Simulation summary

| Formula | Symmetry | System | Theory | Result |
|---|---|---|---|---|
| rock-salt PbS | - | (1 1 0) surface, 18.8 Å film | GGA-PBEsol | mean nearest-neighbor separation 2.842 Å; film thickness (nucleus to nucleus) 16.53 Å; separation of the closest pair of atoms 2.770 Å |
| rock-salt ScN | Fm-3m | (1 1 0) surface, 6.3 Å film | GGA-PBEsol | mean nearest-neighbor separation 2.069 Å; film thickness (nucleus to nucleus) 4.488 Å; separation of the closest pair of atoms 2.066 Å |
| NiGe | - | film with its surfaces parallel to the (001) planes, about 12 Å thick, with Si for the outermost Ge | GGA-PBEsol | mean nearest-neighbor separation 2.300 Å; vertical distance between the top and bottom atoms 9.630 Å; d_NN between a substituted site and the rest of the film 2.214 Å |
| CuSnO2 | I4mm | (1 0 0) surface, 7.7 Å film | GGA-PBEsol | mean nearest-neighbor separation 2.001 Å; film thickness (nucleus to nucleus) 6.130 Å; separation of the closest pair of atoms 1.928 Å |
| Na4IrO4 | I4/m | (0 0 1) surface, 7.1 Å film | GGA-PBE | mean nearest-neighbor separation 2.097 Å; film thickness (nucleus to nucleus) 4.784 Å; separation of the closest pair of atoms 1.942 Å |
| ordered Si0.5Ge0.5O2 | Cmmm | (0 1 0) surface, 6.2 Å film | GGA-PBE | mean nearest-neighbor separation 1.801 Å; film thickness (nucleus to nucleus) 5.655 Å; separation of the closest pair of atoms 1.705 Å |
| Li2AuSn | F-43m | (110) surface, 4.6 Å film | GGA-PBEsol | mean nearest-neighbor separation 2.685 Å; film thickness (nucleus to nucleus) 2.706 Å; separation of the closest pair of atoms 2.654 Å |
| Al5As4Sb | R3m | (11-20) surface, 8.2 Å film | GGA-PBEsol | mean nearest-neighbor separation 2.464 Å; film thickness (nucleus to nucleus) 7.338 Å; separation of the closest pair of atoms 2.430 Å |
| CdHgZn2S4 | P3m1 | (11-20) surface, 7.9 Å film | GGA-PBEsol | mean nearest-neighbor separation 2.326 Å; film thickness (nucleus to nucleus) 6.584 Å; separation of the closest pair of atoms 2.239 Å |
| PbZnTe2 | P63mc | 2D sheet, 1 layer | PBE+D3(BJ) | mean nearest-neighbor separation 2.768 Å; vertical distance between the top and bottom atoms 5.221 Å; lattice constant a 4.327 Å |
| LiAlBr4 | Cmmm | (1 0 0) surface, 8.4 Å film | GGA-PBEsol | mean nearest-neighbor separation 2.416 Å; film thickness (nucleus to nucleus) 6.623 Å; separation of the closest pair of atoms 2.322 Å |
| TiW2 | C2/m | (1 0 0) surface, 15.7 Å film | GGA-PBE | mean nearest-neighbor separation 2.681 Å; film thickness (nucleus to nucleus) 14.36 Å; separation of the closest pair of atoms 2.513 Å |
| FePd | P63/mmc | (10-10) surface, 4.6 Å film | GGA-PBEsol | mean nearest-neighbor separation 2.478 Å; film thickness (nucleus to nucleus) 3.624 Å; separation of the closest pair of atoms 2.361 Å |
| C4As3PTe2 | - | 2D sheet | GGA-PBEsol | mean nearest-neighbor separation 2.014 Å; vertical distance between the top and bottom atoms 6.518 Å; lattice constant a 3.100 Å; unit-cell edge length b 5.365 Å; mean As–neighbor distance (3 nearest neighbors) 2.013 Å; mean P–neighbor distance (3 nearest neighbors) 1.870 Å |
| vacancy-ordered double perovskite Cs2PtBr6 | Fm-3m | (1 1 0) surface, 3.8 Å film | GGA-PBEsol | mean nearest-neighbor separation 2.711 Å; film thickness (nucleus to nucleus) 3.540 Å; separation of the closest pair of atoms 2.476 Å |
| ordered AlTe0.5Se0.5 | - | 2D sheet | r²SCAN | mean nearest-neighbor separation 2.520 Å; vertical distance between the top and bottom atoms 5.234 Å; lattice constant a 3.935 Å; unit-cell edge length b 20.36 Å; mean Al–neighbor distance (4 nearest neighbors) 2.568 Å |
| TaGe2 | P6222 | (0001) surface, 11.2 Å film | GGA-PBEsol | mean nearest-neighbor separation 2.605 Å; film thickness (nucleus to nucleus) 9.382 Å; separation of the closest pair of atoms 2.552 Å |
| VTiCN | R3m | (11-20) surface, 7.4 Å film | GGA-PBEsol | mean nearest-neighbor separation 1.957 Å; film thickness (nucleus to nucleus) 5.982 Å; separation of the closest pair of atoms 1.892 Å |
| In3As2Sb | P3m1 | (11-20) surface, 6.6 Å film | GGA-PBEsol | mean nearest-neighbor separation 2.665 Å; film thickness (nucleus to nucleus) 5.237 Å; separation of the closest pair of atoms 2.618 Å |
| TiNbO4 | P-421m | (1 0 0) surface, 7.0 Å film | DFT-LDA | mean nearest-neighbor separation 1.871 Å; film thickness (nucleus to nucleus) 6.565 Å; separation of the closest pair of atoms 1.811 Å |
| MnCoNi2B2 | Fmm2 | (110) surface, 5.4 Å film | GGA-PBEsol | mean nearest-neighbor separation 2.010 Å; film thickness (nucleus to nucleus) 4.501 Å; separation of the closest pair of atoms 1.928 Å |
| Y2Sc2AlPN4 | Imm2 | (0 1 0) surface, 6.8 Å film | GGA-PBEsol | mean nearest-neighbor separation 2.160 Å; film thickness (nucleus to nucleus) 4.812 Å; separation of the closest pair of atoms 1.972 Å |
| TiPtSi | Pnma | (0 1 0) surface, 9.4 Å film | GGA-PBEsol | mean nearest-neighbor separation 2.448 Å; film thickness (nucleus to nucleus) 7.927 Å; separation of the closest pair of atoms 2.332 Å |
| ordered Ga0.5Al0.5Sb | R3m | (11-20) surface, 8.8 Å film | GGA-PBE | mean nearest-neighbor separation 2.677 Å; film thickness (nucleus to nucleus) 7.201 Å; separation of the closest pair of atoms 2.665 Å |
| TaGeC2 | P63mc | (10-10) surface, 14.1 Å film | DFT-LDA | mean nearest-neighbor separation 1.974 Å; film thickness (nucleus to nucleus) 12.85 Å; separation of the closest pair of atoms 1.891 Å |
| Ti2CN | P4/mmm | (1 1 0) surface, 10.7 Å film | GGA-PBE | mean nearest-neighbor separation 2.079 Å; film thickness (nucleus to nucleus) 8.706 Å; separation of the closest pair of atoms 2.002 Å |
| Li2RuSb2 | Cmcm | (0 1 0) surface, 7.0 Å film | GGA-PBEsol | mean nearest-neighbor separation 2.719 Å; film thickness (nucleus to nucleus) 4.820 Å; separation of the closest pair of atoms 2.491 Å |
| PtCdSb3 | I4mm | 2D sheet, 1 layer | PBE+D3(BJ) | mean nearest-neighbor separation 2.784 Å; vertical distance between the top and bottom atoms 5.544 Å; lattice constant a 3.797 Å |
| CuPt-ordered In2AsSb | R3m | (11-20) surface, 6.8 Å film | GGA-PBE | mean nearest-neighbor separation 2.721 Å; film thickness (nucleus to nucleus) 5.268 Å; separation of the closest pair of atoms 2.651 Å |
| L12 Ni3Pt | Pm-3m | (1 1 1) surface, 4.2 Å film | GGA-PBE | mean nearest-neighbor separation 2.515 Å; film thickness (nucleus to nucleus) 2.124 Å; separation of the closest pair of atoms 2.494 Å |
| HfZrNi2Sn2 | R3m | (11-20) surface, 6.5 Å film | GGA-PBE | mean nearest-neighbor separation 2.592 Å; film thickness (nucleus to nucleus) 4.652 Å; separation of the closest pair of atoms 2.535 Å |
| CsCl-type LiPb | - | (1 1 0) surface, 7.4 Å film | GGA-PBEsol | mean nearest-neighbor separation 3.029 Å; film thickness (nucleus to nucleus) 5.060 Å; separation of the closest pair of atoms 3.022 Å |